{"formula": "biaxially strained H-covered Si(001)-(2×1), ε = +1.5%", "case": "reaction GeH4(g) + H* → GeH3* + H2(g) (exchange with a surface group; the molecule's Ge atom gives one of its own H atoms to the leaving group, and takes the surface's) at a surface Si atom, 2.44 nm² surface cell", "xc": "transition-state theory on HSE06-D3(BJ)//r2SCAN+rVV10", "remark": "not checked against measurements; a lower path may exist", "log10 of the rate coefficient in s⁻¹ for crossing the barrier out of the adsorbed state at 800 °C": 3.7}
{"formula": "α-cristobalite SiO2(101) with 4.9 single Si-OH groups per nm²", "case": "reaction O-GaMe2* + H2O + H2O → O-GaMe(OH)* + CH4 + H2O (co-reactant's ligand exchange; following O-H* + GaMe3 → O-GaMe2* + CH4; the grafted Ga is bonded to one O and one OH of the surface), 1.63 nm² surface cell", "xc": "transition-state theory on ωB97M-V//r2SCAN+rVV10", "remark": "r2SCAN+rVV10 missed its lab check on barriers", "log10 of the rate coefficient in s⁻¹ for crossing the barrier out of the adsorbed state at 100 °C": -4.0, "log10 of the rate coefficient in s⁻¹ for crossing the barrier out of the adsorbed state at 200 °C": -0.5, "log10 of the rate coefficient in s⁻¹ for crossing the barrier out of the adsorbed state at 300 °C": 1.8, "log10 of the rate coefficient in s⁻¹ for crossing the barrier out of the adsorbed state at 400 °C": 3.4}
{"formula": "otherwise hydrogen-covered silicon (001)-(2×1) surface with a germanium top layer", "case": "reaction SiH2* → Si* + H2(g) (elimination from an adsorbed fragment; the group's H leaves with one of its own H atoms) bridging the two atoms of one dimer (Ge and Ge), 2.36 nm² surface cell", "xc": "transition-state theory on RPBE//r2SCAN+rVV10", "remark": "not checked against measurements; a higher saddle may lie on the way", "base-10 logarithm of the barrier-crossing rate constant in s⁻¹ at 400 °C": 0.6, "base-10 logarithm of the barrier-crossing rate constant in s⁻¹ at 600 °C": 3.4, "base-10 logarithm of the barrier-crossing rate constant in s⁻¹ at 800 °C": 5.2, "base-10 logarithm of the barrier-crossing rate constant in s⁻¹ at 1000 °C": 6.4}
{"formula": "NiAl(110) with 1.1 F per nm² on its terrace", "case": "etch step *Ni + *F → NiF(g) (the Ni is an adatom, and takes F from the terrace), 0.92 nm² surface cell", "xc": "transition-state theory on rev-vdW-DF2//r2SCAN+rVV10", "remark": "not checked against measurements; another form of the site takes a further ligand with no barrier; its electronic state is in doubt; the products lie above the transition state", "log10 of the first-order rate constant k (s⁻¹) for crossing the barrier at 25 °C": 9.7, "log10 of the first-order rate constant k (s⁻¹) for crossing the barrier at 250 °C": 10.8, "log10 of the first-order rate constant k (s⁻¹) for crossing the barrier at 600 °C": 11.4}
{"formula": "otherwise clean Si0.75Ge0.25(001)-(2×1) coherently strained to Si (−1.0% strain)", "case": "reaction H* + H* → H2(g) (recombinative desorption) at neighbouring atoms of two dimers in one row (Si-H and Si-H), 2.36 nm² surface cell", "xc": "transition-state theory on HSE06-D3(BJ)//r2SCAN+rVV10", "remark": "r2SCAN+rVV10 missed its lab check on barriers; one random arrangement of the alloy", "base-10 logarithm of the barrier-crossing rate constant in s⁻¹ at 400 °C": -0.4, "base-10 logarithm of the barrier-crossing rate constant in s⁻¹ at 600 °C": 2.8, "base-10 logarithm of the barrier-crossing rate constant in s⁻¹ at 800 °C": 4.8, "base-10 logarithm of the barrier-crossing rate constant in s⁻¹ at 1000 °C": 6.1}
{"formula": "β-Si3N4 (0001) surface with NH2 and NH densities of 6.0 and 6.0 nm⁻², respectively", "case": "reaction N-SiH2(NHtBu)* + NH3 → N-SiH2(NH2)* + tBuNH2 (co-reactant's ligand exchange; following N-H* + SiH2(NHtBu)2 → N-SiH2(NHtBu)* + tBuNH2; the grafted Si is bonded to one NH of the surface), 1.50 nm² surface cell", "xc": "transition-state theory on HSE06-D3(BJ)//r2SCAN+rVV10", "remark": "r2SCAN+rVV10 missed its lab check on barriers", "log10 of the rate coefficient in s⁻¹ for crossing the barrier out of the adsorbed state at 300 °C": -0.7, "log10 of the rate coefficient in s⁻¹ for crossing the barrier out of the adsorbed state at 400 °C": 1.0}